First-principles data

When silver aluminium oxide (AgAlO₂) (P3m1, #156) is calculated with DFT (PBEsol), the calculated minimum direct energy gap is 1.887 eV.